Formula, Symmetry, Functional, Result
cubic ZnAl3, Pm-3m, r²SCAN, per-atom electron population of the occupied Zn(3d) states 9.9; centroid of the occupied Zn 3d PDOS (E_F = 0) -7.93 eV; per-atom electron population of the occupied Al(3p) states 2.3; centroid of the occupied Al 3p PDOS (E_F = 0) -4.54 eV
trigonal LiTlUBr6, P-31c, r2SCAN+U, per-atom electron population of the occupied Tl(6s) states 2.0; occupied Tl 6s band center relative to the valence band maximum -3.70 eV; per-atom electron population of the occupied Tl(6p) states 0.7; per-atom electron population of the occupied U(6d) states 2.2; per-atom electron population of the occupied U(5f) states 2.8; occupied U 5f band center relative to the valence band maximum -0.85 eV
monoclinic Rb3Ca2PuO6, C2/m, r2SCAN+U, per-atom electron population of the occupied O(2p) states 5.1; occupied O 2p band center relative to the valence band maximum -1.79 eV
tetragonal Ba2Pd4SnAs3, P-4m2, r²SCAN, per-atom electron population of the occupied Ba(5p) states 6.0; centroid of the occupied Ba 5p PDOS (E_F = 0) -13.27 eV; per-atom electron population of the occupied Pd(4d) states 9.3; centroid of the occupied Pd 4d PDOS (E_F = 0) -3.12 eV; per-atom electron population of the occupied Sn(5s) states 1.6; centroid of the occupied Sn 5s PDOS (E_F = 0) -7.24 eV
triclinic C14H12Br4Hg2N4, P-1, r2SCAN+rVV10, per-atom electron population of the occupied H(1s) states 0.7; occupied H 1s band center relative to the valence band maximum -5.94 eV; per-atom electron population of the occupied Br(4p) states 5.5; occupied Br 4p band center relative to the valence band maximum -1.62 eV
orthorhombic CaY2Se4, Imma, r2SCAN+rVV10, per-atom electron population of the occupied Y(4d) states 1.8; per-atom electron population of the occupied Se(4p) states 4.9; occupied Se 4p band center relative to the valence band maximum -1.95 eV
monoclinic Zr4CuSi4, C2/m, r²SCAN, per-atom electron population of the occupied Zr(4d) states 3.2; centroid of the occupied Zr 4d PDOS (E_F = 0) -2.10 eV; per-atom electron population of the occupied Cu(3d) states 9.6; centroid of the occupied Cu 3d PDOS (E_F = 0) -3.76 eV; per-atom electron population of the occupied Si(3p) states 3.0; centroid of the occupied Si 3p PDOS (E_F = 0) -3.55 eV
hexagonal HfNiPdAl, P6_3mc, r²SCAN, per-atom electron population of the occupied Al(3p) states 2.5; centroid of the occupied Al 3p PDOS (E_F = 0) -3.03 eV
rhombohedral TiV2MoO6, R3, r2SCAN+U, per-atom electron population of the occupied Ti(3d) states 1.9; occupied Ti 3d band center relative to the valence band maximum -5.33 eV; per-atom electron population of the occupied V(3d) states 3.3; occupied V 3d band center relative to the valence band maximum -1.95 eV; per-atom electron population of the occupied Mo(4d) states 4.1; occupied Mo 4d band center relative to the valence band maximum -3.65 eV
C6N4S2Cl2, P21/c, r2SCAN+rVV10, per-atom electron population of the occupied Cl(3p) states 5.0; occupied Cl 3p band center relative to the valence band maximum -3.53 eV
C28H24N2S2, P-1, r2SCAN+rVV10, per-atom electron population of the occupied S(3p) states 3.9; occupied S 3p band center relative to the valence band maximum -2.90 eV
orthorhombic ScZr5In2, Pbam, r²SCAN, per-atom electron population of the occupied In(5p) states 2.5; centroid of the occupied In 5p PDOS (E_F = 0) -2.27 eV